Simulation summary

one H atom on free-standing monolayer h-BN with a divacancy; rev-vdW-DF2 on r²SCAN+rVV10 geometries (remark: r2SCAN+rVV10 missed the one such barrier measured; only between two bound sites, not for getting free; leaving the opening costs more; partly strain, at r2SCAN+rVV10's lattice constant); activation energy for crossing the sheet from the site where it lands 0.05 eV